(110) tetragonal InRh8 surface (I4/mmm, no. 139), 11.5 Å slab by r2SCAN+rVV10 → work function 5.0 eV
Ti3C2Si MAX phase, Al_Ti (6-fold site), 1-in-24 replacement by DFT-r2SCAN → lattice constant a 3.066 Å, lattice constant c 17.67 Å, mean distance from the doped site to its 6 nearest neighbours 2.185 Å, change in volume per atom -0.094 %
orthorhombic MoTiW2Te8 (Pmm2, no. 25), neutral V_W (site 1 of 2), periodic cell with 24 atoms by rVV10 → density of states within about 0.4 eV of the Fermi level 0.740 states/eV per atom
monoclinic CrTl2AgCl6 (C2/m, no. 12) by r2SCAN+rVV10 → largest spin moment on one atom 2.826 μB
Sr2Ag2In (C2/c), (100) surface, 15.4 Å film by r2SCAN+D4 → computed band gap 0.0 eV
(10-10) hexagonal SnZr2 surface (P6_3/mmc, no. 194), 8.7 Å slab by DFT-HSE06 (remark: doubtful: it includes the strain energy of another functional's geometry) → surface energy 1.8 J/m²
tetragonal Y4SiSb2 (I-42d, no. 122), As_Sb, 1-in-8 replacement by DFT-PBEsol → density of states within about 0.4 eV of the Fermi level 0.777 states/eV per atom
(101) tetragonal Ir4Sc5Mg surface (P4/mmm, no. 123), 12.3 Å slab by DFT-r2SCAN → mean distance to the nearest neighbour 2.713 Å, distance between the film's outermost nuclei 11.52 Å, shortest distance between two atoms 2.529 Å
monoclinic ZnBaP (C2/m, no. 12) by PET-MAD-S 1.6 (machine-learned potential) (remark: without LO-TO splitting) → highest zone-center phonon frequency 284 cm⁻¹
TaPd14Cu (P4/mmm), neutral Cu-on-Pd antisite (site 5 of 5), 32-atom cell by DFT-PBEsol → density of states within about 0.4 eV of the Fermi level 0.994 states/eV per atom
tetragonal ScMg4Se5 (I4/mmm, no. 139), Cd_Mg (site 2 of 2), 1-in-20 replacement by SevenNet-0 (machine-learned potential) → substitution energy 1.4 eV
HoMn2Si2 (I4/mmm) by LDA+U → density of states within about 0.4 eV of the Fermi level 0.705 states/eV per atom, spin polarisation near the Fermi level -2.67 %, largest spin moment on one atom 3.940 μB
Nb13W3 (Amm2), neutral Nb vacancy (site 6 of 7), 32-atom cell by DFT-r2SCAN → density of states within about 0.4 eV of the Fermi level 1.076 states/eV per atom
tetragonal Ni2MgSi2 (I4/mmm, no. 139) by DFT (LDA) (remark: doubtful: it includes the strain energy of another functional's geometry) → formation energy -0.5 eV per atom
(110) tetragonal Zr4CN3 surface (P4/mmm, no. 123), 4.6 Å slab by rVV10 → density of states within about 0.2 eV of the Fermi level 0.482 states/eV per atom
(001) monoclinic Ir2O2F3 surface (C2/c, no. 15), 10.8 Å slab by DFT (LDA) → density of states within about 0.2 eV of the Fermi level 0.611 states/eV per atom
tetragonal AlPdPt2 (P4/mbm, no. 127), Hg_Al, 1-in-8 replacement by MS-PBEl (remark: doubtful: it includes the strain energy of another functional's geometry) → substitution energy 3.2 eV
chalcopyrite AlAgS2 (I-42d, no. 122), Ru_Ag, 1-in-10 replacement by PET-OMat-S (machine-learned potential) → substitution energy 2.6 eV
Ag5Ge2O6 (P-31m), neutral Ag vacancy (10-fold site), 39-atom cell by HSE12s → density of states within about 0.4 eV of the Fermi level 0.119 states/eV per atom
monoclinic Si6CSn2Ge3 (C2, no. 5) by DFT-PBEsol → formation energy 0.2 eV per atom
tetragonal Ni3Ca2P4 (P-4m2, no. 115), neutral V_Ni (site 2 of 3), vs. pure elements, 36 atoms/cell by PET-OMat-S (machine-learned potential) → formation energy 1.2 eV
Au4AgCu2Sn5 (P3m1), neutral Sn vacancy (site 4 of 5), 36-atom cell, from the pure elements by DFT-HSE06 (remark: doubtful: it includes the strain energy of another functional's geometry) → formation energy 0.9 eV
monoclinic TiCrAgS4 (P2/m, no. 10), Mg_Ag (site 1 of 2), 1-in-4 replacement by mBEEF (remark: doubtful: the moment doesn't fit the electron count, so bands are partly filled on this k-mesh) → net spin moment of the cell 11.84 μB, largest spin moment on one atom 2.886 μB
trigonal MgBaNa2P2O8 (P-3, no. 147), Sb_P, doped with 25% antimony by DFT-PBEsol → computed widest gap near the Fermi level 3.192 eV, computed gap between filled and empty levels 3.192 eV
cubic Y4Sb3Bi (Pm-3m, no. 221), As_Bi, 1-in-4 replacement by DFT-HSE06 (remark: doubtful: it includes the strain energy of another functional's geometry) → substitution energy -1.2 eV
orthorhombic ZnGeN2, W_Zn, 1-in-8 replacement by HISS (remark: doubtful: the moment doesn't fit the electron count, so bands are partly filled on this k-mesh) → computed widest gap near the Fermi level 2.608 eV, computed gap between filled and empty levels 0.000 eV, net spin moment of the cell 1.75 μB, largest spin moment on one atom 0.647 μB [experiment: undoped ZnGeN2 (Pna21): band gap = 3.2 eV]
trigonal ordered Hf0.625Zr0.375C (P3m1, no. 156) by r2SCAN+SOC → density of states within about 0.4 eV of the Fermi level 0.185 states/eV per atom
(100) monoclinic Ag2BaSiSe2Te2 surface (C2, no. 5), 7.3 Å slab by vdW-DF-cx → electron affinity 3.4 eV
InGa2AlSb4 (I-42m), Si substituting for Al, 1 in 5 by DFT-HSE06 (remark: doubtful: the k-mesh, or the interpolation on it, may be too coarse) → computed widest gap near the Fermi level 0.670 eV
(010) monoclinic RhIrW surface (P2_1/m, no. 11), 4.3 Å slab by HISS (remark: doubtful: it includes the strain energy of another functional's geometry) → surface energy 2.8 J/m²
ScAg3Zn2 (P63/mmc), (10-10) surface, 11.6 Å film by DFT-PBEsol → work function 4.4 eV
cubic Fe5Si3 (Im-3m, no. 229) by HISS → density of states within about 0.4 eV of the Fermi level 0.214 states/eV per atom, spin polarisation near the Fermi level 52.78 %, largest spin moment on one atom 3.362 μB [experiment: Fe5Si3 (Mn5Si3 type, P63/mcm): ordered moment = 1.05 μB (for Fe, one of two inequivalent Fe sites)]